Computed values

Within DFT (r2SCAN), Ta4CrRu3 [P4/mmm] is found to have a resistivity times mean free path along worst axis of 19.1 ×10⁻¹⁶ Ω m² and a spin polarisation of current of 5 %.
Na4SiO4 [P-1] was studied in DFT (r2SCAN), where its bulk modulus equals 65 GPa.
LuOCl [R-3m] was studied in r2SCAN+rVV10, where its electron mass (in the ab plane) equals 0.92 m_e and its electron mass (along c) equals 44 m_e.
Within hybrid DFT (HSE06), rhombohedral CaEuPBr [R3m] is found to have a calculated band gap of 1.23 eV.
monoclinic Na3Bi2ScS6 [C2/m] was studied in r2SCAN shifted to the HSE06 gap + spin-orbit coupling, where its refractive index at 589 nm (perpendicular to the ab plane) equals 2.87, its refractive index at 589 nm (along a) equals 3.54 and its refractive index at 589 nm (along b) equals 3.55.
orthorhombic InAsO4 [Pnma] was studied in DFT (r2SCAN), where its hole mass (along c) equals 2.2 m_e, its hole mass (along b) equals 3.4 m_e and its hole mass (along a) equals 4.3 m_e.
Within r2SCAN+rVV10, cubic Fr6RaCl8 [Fm-3m] is found to have a field gradient Vzz (Fr) of 7.03 ×10²¹ V/m², a field gradient's asymmetry (Fr) of 0.82 and a field gradient Vzz (Ra) of 0.00 ×10²¹ V/m².
tetragonal TiNb2Au [P4/mmm] was studied in DFT (r2SCAN), where its states at Fermi level with spin-orbit coupling equals 1.01 per eV per atom.
C15H14O2 [P-1] was studied in r2SCAN+rVV10, where its energy of formation equals -0.15 eV/atom.
cubic Nd3Au3Sb4 [I-43d] was studied in r2SCAN+rVV10, where its bulk modulus equals 87 GPa.
Within DFT (r2SCAN), Na4Mn3ZrSe8 [R-3m] is found to have a site moments (Mn) of 4.16 μB and a site moments (Zr) of 0.07 μB.
hexagonal Zr4GaAlC2 [P-6m2] was studied in DFT (r2SCAN), where its states at the Fermi level equals 0.30 per eV per atom.
Within DFT (r2SCAN), monoclinic HfPdAu4 [C2/m] is found to have a bulk modulus of 170 GPa.
full-Heusler Li2TlBi was studied in DFT (r2SCAN), where its distance to the next valence band equals 0.76 eV.
Within hybrid DFT (HSE06), monoclinic Li4O(CO3) [Cm] is found to have a calculated least direct gap of 6.19 eV and a calculated band gap with spin-orbit coupling of 6.19 eV.
Within hybrid DFT (HSE06), NiPdPt2 [R-3m] is found to have a calculated band gap of 0.00 eV.
Within DFT (r2SCAN), hexagonal Ga2P3O9F3 [P63/m] is found to have a mean Bader basin volume (Ga) of 6.8 Å³, a mean Bader basin volume (P) of 2.7 Å³, a mean Bader basin volume (O) of 15.4 Å³ and a mean Bader basin volume (F) of 15.5 Å³.
Within DFT (r2SCAN), orthorhombic Rh5GaAl2 [Pbam] is found to have a bulk modulus of 222 GPa.
rhombohedral LaZr2Co9 [R-3m] was studied in DFT (r2SCAN), where its resistivity times mean free path along worst axis equals 18.9 ×10⁻¹⁶ Ω m² and its spin polarisation of current equals 48 %.
Within DFT (r2SCAN), trigonal Ba3P6O6N8 [P-3] is found to have an electron mass (in the ab plane) of 1.2 m_e and an electron mass (along c) of 1.5 m_e.
Within DFT (r2SCAN), orthorhombic Ca2Au2Zn [Immm] is found to have an interband ε2 (0.5 eV) of 79, an interband ε2 (0.75 eV) of 59, an interband ε2 (1 eV) of 29, an interband ε2 (1.25 eV) of 28, an interband ε2 (1.5 eV) of 19 and an interband ε2 (2 eV) of 6.7.
monoclinic K2GeSe4 [P21/c] was studied in r2SCAN+rVV10, where its mean Bader basin volume (K) equals 21.7 Å³, its mean Bader basin volume (Ge) equals 15.6 Å³ and its mean Bader basin volume (Se) equals 37.2 Å³.
Within DFT (r2SCAN), hexagonal ZrBeSi [P63/mmc] is found to have an interband ε2 (3 eV) of 15 and an interband ε2 (5 eV) of 11.
orthorhombic BaTeS2 [Imm2] was studied in r2SCAN+rVV10, where its electron mass (along b) equals 1.1 m_e, its electron mass (along c) equals 1.3 m_e and its electron mass (along a) equals 1.9 m_e.
Within DFT (r2SCAN), rhombohedral LaAlH6 [R-3m] is found to have a bulk over shear modulus of 1.46, a longitudinal sound speed of 5.98 km/s, a transverse sound speed of 3.58 km/s, a mean sound speed of 3.96 km/s, a Debye temperature of 553 K and a minimum lattice thermal conductivity of 1.6 W/(m K).
Within DFT (r2SCAN), rhombohedral Pt2AlSn4 [R-3m] is found to have a states at the Fermi level of 0.23 per eV per atom.
monoclinic EuSnF7 [P21/c] was studied in DFT (r2SCAN), where its field gradient Vzz (Sn) equals -1.24 ×10²¹ V/m² and its field gradient's asymmetry (Sn) equals 0.22.
Within DFT (r2SCAN), monoclinic PuP2ClO8 [C2/m] is found to have a net moment of 0.25 μB/atom.
Within DFT (r2SCAN), Au6GaGe [P-1] is found to have a reflectance (450 nm) of 63 %, a reflectance (550 nm) of 66 %, a reflectance (633 nm) of 67 % and a reflectance (650 nm) of 68 %.
tetragonal Ag2CdSiSe4 [I-42m] was studied in r2SCAN+rVV10, where its electron mass (in the ab plane) equals 0.12 m_e and its electron mass (along c) equals 0.16 m_e.
Within r2SCAN+rVV10, triclinic ZnGeF4 [P-1] is found to have an elastic constant (C24) of 5.9 GPa, an elastic constant (C25) of 3.8 GPa, an elastic constant (C26) of -9.3 GPa, an elastic constant (C34) of -3.1 GPa, an elastic constant (C35) of -5.7 GPa and an elastic constant (C36) of -4.9 GPa.
rhombohedral GaTi3VSe8 [R3m] was studied in DFT (r2SCAN), where its log moment slope with log volume equals 0.57 and its hydrostatic bulk modulus equals 57.2 GPa.